At the rev-vdW-DF2 level, the band of the torsion of NH2 bonded to Mo (one mode per cell) at the reacting site after the step O-MoCl4* + NH3 → O-MoCl3(NH2)* + HCl (earlier: MoCl5 binds at O-H and loses Cl as HCl) on alpha-cristobalite SiO2 (101) surface carrying 4.9 × 10¹⁴ single silanols/cm² (1.6 nm² surface cell) (remark: not checked against measurements; the product may have lower forms) shows a surface-normal component of the infrared intensity per cell of 0.0 km/mol.

At the r2SCAN+rVV10 level, the band of the bend of SiH bonded to three Si (4 modes per cell) at the reacting site after the step SiH2Cl2(g) → SiH2Cl* + Cl* (at two bonded surface atoms (bare Si and bare Si)) on otherwise H-terminated Si(110) (1.3 nm² surface cell) (remark: not checked against measurements; this method's intensities are noisy on Si and Ge, and weak ones by twofold or more; the product may have lower forms) shows a surface-normal component of the infrared intensity per cell of 2.5 km/mol.